Simulation summary

We ran r²SCAN on Cs₂CaHg₂Se₄ (C2/m, no. 12) and found that its r2SCAN gap without the coupling is 1.49 eV.